Crystal, Space group, Theory, Result, expt.
Y4GeTe4, No. 164, r²SCAN+rVV10, calculated bandgap 0.11 eV, -
AgScTi2Te6, No. 162, DFT (r2SCAN), calculated bandgap 0.00 eV, -
CaMn2Si2C, No. 123, DFT (r2SCAN), volume per atom 14.3 Å³/atom, -
Fe2RhAl2, I4/mmm, DFT (r2SCAN), formation energy -0.58 eV atom⁻¹, -
NaCl, No. 221, DFT (r2SCAN), calculated bandgap 2.80 eV, NaCl (Fm-3m): band gap = 8.81 eV
SrAuSi, No. 187, DFT-PBE, volumetric mass density 6.95 g/cm³; energy relative to competing phases -78 meV per atom; cohesive energy per atom 3.72 eV atom⁻¹; N(EF) 0.55 per eV per atom, -
Li3CrO4, No. 215, r²SCAN+U, volumetric mass density 1.77 g/cm³; energy relative to competing phases 228 meV per atom, -
LaLuF6, No. 12, DFT (r2SCAN), volumetric mass density 7.03 g/cm³; energy relative to competing phases 65 meV per atom; cohesive energy per atom 6.08 eV atom⁻¹, -